DFT results

Sc$_2$Mn$_2$NiRh$_3$ (Fmmm) by PBEsol+DMFT -> highest long-lived on-site d-electron moment in the paramagnetic (PM) phase 3.871 μ_B, max. instantaneous d moment 3.980 μ_B
BaCaMo4O8 (Amm2), +2.4% uniaxial strain along [001] by r²SCAN -> cell length a 10.11 Å, length of lattice vector b 3.352 Å, lattice constant c 9.909 Å, ρ 6.817 g/cm^3, average nearest-neighbor distance ⟨d$_{NN}$⟩ 2.118 Å, shortest Ca–neighbor distance in the first coordination shell 2.378 Å
Ti$_4$NiCu$_3$ (P4mm) by HSE06 -> second-order elastic constant C$_{33}$ 200.1 GPa, second-order elastic constant C$_{44}$ 95.55 GPa, Voigt-Reuss-Hill Poisson ratio ν$_{VRH}$ 0.297, polycrystalline longitudinal sound velocity 6.023 km/s, S-wave velocity of the polycrystalline material 3.235 km/s, θ$_D$ from the mean sound velocity 446.1 K
Ba4SbSe2Br (I4/mmm) by PBEsol -> K$_0$ 33 GPa